We ran r2SCAN ΔSCF on an O atom (neighbours Ga at 1.85 Å (which has 4 O), In at 2.06 Å (5 O), In at 2.14 Å (6 O)) in amorphous InGaZnO4 (cooled at 270 K/ps) (defect-free, quenched sample 5) (remark: not checked against measurements; a learned potential made the glass) and found that its core-level O 1s binding-energy shift (relative to its element's mean in the defect-free film) is -0.01 eV.